Computed values

| Crystal | Symmetry | System | Method | Remark | Result | measured |
|---|---|---|---|---|---|---|
| V3InN4 | Pm-3m | - | PBE | not the ground state | mass density 6.660 g/cm^3; avg. NN distance rNN 2.161 Å; cell length a 4.321 Å; V-site bond length averaged over the 6 nearest neighbours 2.161 Å | - |
| titanium dioxide | Pnma | [100], [010] shear strain component = +0.75% | PBE | - | direction-averaged hole mass mh (harmonic mean) 2.873 mₑ; strain energy 0.201 meV/atom; shear stress σs 0.159 GPa | unstrained TiO2 (anatase, I41/amd): hole mass = 0.8 m_e |